Simulation summary

Calculations on a Ga substitutional on Nb in NbSi3C4 [P3m1] (1 in 4) with WC yield a near-Fermi-level density of states (DOS, window half-width ≈ 0.4 eV) of 0.151 states/eV per atom.
Calculations on a neutral Hf-site vacancy (6-fold site) in eta-Hf3N2 (35-atom cell) with GGA-PBEsol yield a near-Fermi-level density of states (DOS, window half-width ≈ 0.4 eV) of 0.488 states/eV per atom.
With GGA-PBE, we obtain for molybdenum digermanide [Pnma] a near-Fermi-level density of states (DOS, window half-width ≈ 0.4 eV) of 0.154 states/eV per atom.
Calculations on a Mg substitutional on In in damiaoite (In2Pt) (25% Mg) with WC yield a near-Fermi-level density of states (DOS, window half-width ≈ 0.4 eV) of 0.402 states/eV per atom.
Calculations on a (001)-oriented surface of beta-tin [I41/amd] (4.0 Å film) with GGA-PBE yield a near-Fermi-level density of states (DOS, window half-width ≈ 0.4 eV) of 0.694 states/eV per atom.
With DFT-LDA, we obtain for a neutral C-site vacancy (next to 6 Mo) in Mo2WC3 [P-6m2] (24-atom cell) a near-Fermi-level density of states (DOS, window half-width ≈ 0.4 eV) of 0.355 states/eV per atom.
With r2SCAN meta-GGA, we obtain for B substituting for C (site 4 of 6) in NbSi5C6 [P3m1] (1 in 24) a near-Fermi-level density of states (DOS, window half-width ≈ 0.4 eV) of 0.204 states/eV per atom.
With revTPSS, we obtain for a neutral Ti-site vacancy in B2 RuTi [Pm-3m] (32-atom cell) a near-Fermi-level density of states (DOS, window half-width ≈ 0.4 eV) of 0.376 states/eV per atom.